GGA-PBEsol gives WMoN2 (C2/m) (+2.4% uniaxial strain along [010], other dimensions held) a computed electronic band gap of 0.00 eV. GGA-PBE predicts that HfSnSi2O8 (I-4m2) has a density of 6.024 g/cm3, an average nearest-neighbor distance of 1.724 Å, an a-axis length of 6.621 Å, a unit cell dimension c of 6.054 Å and an average nearest-neighbor distance at the 8-coordinate Sn site of 2.215 Å.